First-principles data

When paraelectric lithium metatantalate (-0.75% uniaxial strain along [1-100]) is calculated with SevenNet-l3i5 (machine-learned potential), the lowest optical phonon frequency at Γ (imaginary shown as negative) is -152.0 cm-1.

When hexagonal In2Ag3Au3 (space group P-6m2) is calculated with PET-OMat-S (machine-learned potential), the lowest optical phonon frequency at Γ (imaginary shown as negative) is 35.41 cm-1.

We ran SevenNet-0 (machine-learned potential) on δ-WN (space group P-6m2) (+0.8% uniaxial strain along [1-100]) and found that its lowest optical phonon frequency at Γ (imaginary shown as negative) is 304.8 cm-1.

We ran PET-MAD-S 1.6 (machine-learned potential) on Ag2InSn (space group P3m1) and found that its lowest optical phonon frequency at Γ (imaginary shown as negative) is -27.77 cm-1.

When rhombohedral antimony tritelluride (space group R-3m) (+2% biaxial strain in the (0001) plane) is calculated with DFT-LDA, the lowest optical phonon frequency at Γ (imaginary shown as negative) is 54.99 cm-1.

When wurtzite GaAs (space group P63mc) is calculated with PET-OMat-S (machine-learned potential), the lowest optical phonon frequency at Γ (imaginary shown as negative) is 52.44 cm-1.

When O3-ScNaO2 is calculated with GGA-PBEsol, the lowest optical phonon frequency at Γ (imaginary shown as negative) is 166.4 cm-1, the direction-averaged optical dielectric constant is 3.862, the long-wavelength refractive index n∞ averaged over polarisation directions is 1.965 and the refractive index difference ne − no is -0.282.

We ran GGA-PBE on CuAlSSe (space group R3m) (-0.75% biaxial strain in the (11-20) plane) and found that its lowest optical phonon frequency at Γ (imaginary shown as negative) is 54.89 cm-1.